HSE06 gives Cl on O's site in monoclinic ZrO2 (space group P21/c) (charge +2, spin 1/2, on the O site with 3 Zr at a mean 2.09 Å, about C1 symmetry, nucleus: Zr with 7 O at 2.06 to 2.30 Å and 1 Cl at 2.95 Å, 2.19 Å from the atom with the most spin) (remark: this charge is never the stable one; the isotropic part is numerically unsure by about 3 MHz; the isotropic part lacks core polarization) a principal ⁹¹Zr hyperfine value (smallest in size) of 6.80 MHz, a principal ⁹¹Zr hyperfine value (middle in size) of 7.37 MHz and a principal ⁹¹Zr hyperfine value (largest in size) of 8.17 MHz.
HSE06 gives a zirconium-site vacancy (V(Zr)) in monoclinic HfO4Zr (space group Pc) (polar orthorhombic phase, Hf and Zr in alternate (001) planes, charge -3, spin 1/2, about C1 symmetry, nucleus: Zr with 7 O at 2.03 to 2.28 Å, 3.2 Å from the atom with the most spin) (remark: this charge is never the stable one; the isotropic part is numerically unsure by about 3 MHz; the isotropic part lacks core polarization) a principal ⁹¹Zr hyperfine value (smallest in size) of 1.52 MHz, a principal ⁹¹Zr hyperfine value (middle in size) of 1.87 MHz and a principal ⁹¹Zr hyperfine value (largest in size) of 2.05 MHz.
HSE06 gives a zirconium-on-aluminum substitution (Zr(Al)) in corundum (Al2O3) (charge -1, spin 1, about C3 symmetry, nucleus: Zr with 6 O at 2.12 to 2.23 Å, part of the defect and with the most spin) (remark: hardly checked against measurements for such a metal; much of the isotropic part may be the PAW potential's error; the isotropic part is numerically unsure by about 3 MHz; the orbital term is left out, and may be large; the isotropic part lacks core polarization) a principal ⁹¹Zr hyperfine value (smallest in size) of 115 MHz, a principal ⁹¹Zr hyperfine value (middle in size) of 115 MHz and a principal ⁹¹Zr hyperfine value (largest in size) of 142 MHz.